First-principles data

* zincblende magnesium telluride: r²SCAN+rVV10 energy relative to competing phases -494 meV per atom
* B3 aluminum phosphide: r²SCAN+rVV10 ρ 2.36 g/cc, energy relative to competing phases -562 meV per atom, cohesive energy per atom 4.39 eV atom⁻¹; vs expt.: density 2.4 g/cm³ (cubic, 300 K), cohesive energy 4.26 eV per atom
* Bi3ScO6 (R-3): DFT-r2SCAN ρ 7.95 g/cc, energy relative to competing phases 59 meV per atom, cohesive energy per atom 4.66 eV atom⁻¹
* NdGaTe2 (Cmcm): r²SCAN+rVV10 ρ 6.16 g/cc, energy relative to competing phases 37 meV per atom, DOS(EF) 0.10 per eV per atom
* MgHgZn2Se4 (I-42m), interstitial F: the study of a defect (r²SCAN+rVV10, against HSE06's band edges) mid-gap defect formation energy in the most favourable chemical-potential limit 1.78 eV, ΔEf of the interstitial (EF at mid-gap, μ of the pure element) -2.59 eV
* RbYS2 (R-3m): DFT-r2SCAN magnetic moment per atom 0.00 μB per atom
* MnSi15(CN2)8N16 (P1): DFT-HSE06 theoretical energy gap 1.99 eV
* inverse spinel Zn2SnO4 (Imma), interstitial B: DFT-r2SCAN lattice volume expansion due to a single boron interstitial 23.3 Å³, ΔM_tot of the cell on adding one B atom 0.00 Bohr magnetons
* Zr₆InN₄ (Cmcm): DFT-r2SCAN E_surf for the lowest-energy termination of the most easily formed face in the N-rich limit 1.29 J/m2, N-rich-limit work function ϕ of the energetically favoured termination of the easiest-to-form face 4.04 eV
* Fe₉Ca₄O₁₇ (C2): DFT-HSE06 volume per atom 11.7 Å³ per atom
* Cu₄Zr₃Ge₆ (I4/mmm): DFT-r2SCAN modulus of rigidity 74 GPa, E-modulus 187 GPa
* Cu₄La₃Ge₄ (Immm), without spin polarization: DFT-r2SCAN ρ 7.33 g/cc, cohesive energy per atom 4.53 eV atom⁻¹, DOS(EF) 0.273 per eV per atom
* BeHg₂Te₃ (Imm2): r²SCAN+rVV10 degree of flatness of the equilibrium particle shape 1.02
* Sn₃Y₁₀Te₃ (P-62m): DFT-r2SCAN magnetic moment per atom 0.19 μB per atom
* In₈SbAs₇ (F-43m), interstitial gallium: a hydrogen-like model (on r²SCAN+rVV10's band mass) (remark: a hydrogen-like estimate) donor ionization energy 0.00 eV, distance of the deepest charge transition level from the closer band edge 0.00 eV
* Al₄Mg₈La (I4/mmm), (112)-oriented surface: DFT-r2SCAN surface energy γ 0.84 J/m2
* Mn4RhS8 (C2/m): DFT-r2SCAN volume per atom 17.5 Å³ per atom
* La2IrCu3 (R-3m), (11-23) surface: DFT-r2SCAN vacuum work function 2.64 eV
* orthorhombic lutetium molybdate: DFT-r2SCAN self-trapping energy EST for electrons 0.71 eV, electron polaron level below the CBM 1.82 eV
* CoSbSe (P2/m): DFT-r2SCAN maximum magnetic moment on an individual atom 0.30 Bohr magnetons, saturation magnetization 0.04 T, modulus of the electron spin polarization P(EF) 14 %, ferromagnetic stabilization energy relative to the lowest competing magnetic order 5 meV per magnetic atom
* orthorhombic gadolinium aluminate: HSE06 (on a learned potential's structures, which DFT didn't relax again where its forces were small, with any size correction from that potential's own relaxations, and in HSE06's lattice) HSE06 migration barrier of interstitial Cu along the lowest-energy path 0.604 eV
* Sc₃GeTe₂ (Fddd): DFT-r2SCAN E_form -1.26 eV atom⁻¹
* CaGe₂B₂O₈ (Pnma): DFT-r2SCAN volume per atom 11.2 Å³ per atom
* In₃Tm₅ (P6₃/mcm), (11-22)-oriented surface: DFT-r2SCAN surface energy γ 1.10 J/m2
* Cu₈HfMg₃ (P3m1), interstitial hydrogen: revTPSS ΔM_tot of the cell on adding one H atom 0.00 Bohr magnetons
* K2EuWO4(PO4) (Ibca): r²SCAN, Reuss's bound at 300 K bulk modulus in the Reuss approximation at T = 300 K from the r2SCAN meta-GGA 48.7 GPa
* δ-AuSn (P63/mmc): DFT-r2SCAN ρ 11.37 g/cc, energy relative to competing phases -33 meV per atom, DOS(EF) 0.32 per eV per atom; vs expt.: density 11.833 g/cm³ (287.8 K, specific gravity of alloy at this composition)
* Pt5In (Cmmm), interstitial C: DFT-r2SCAN single-atom carbon binding energy in the host -1.81 eV, lattice volume expansion due to a single carbon interstitial 12.0 Å³, ΔM_tot of the cell on adding one C atom 0.00 Bohr magnetons
* MoW₇Rh₁₆O₄₈ (Fmmm): DFT-r2SCAN ρ 8.13 g/cc, energy relative to competing phases 0 meV per atom, cohesive energy per atom 5.45 eV atom⁻¹
* Y₄Si₃ (I-43d): DFT-r2SCAN ρ 4.30 g/cc, energy relative to competing phases 5 meV per atom, cohesive energy per atom 5.19 eV atom⁻¹, DOS(EF) 0.07 per eV per atom
* Ca2GaPN4 (Pmn21), (110) surface: DFT-r2SCAN valence band maximum below the vacuum level 2.76 eV
* magnesium orthotellurate (R-3), start: r²SCAN: G₀W₀@r²SCAN lowest direct r2SCAN+G0W0 bandgap 6.73 eV, direct QP gap minus fundamental QP gap (G_0W_0 from r2SCAN) 0.25 eV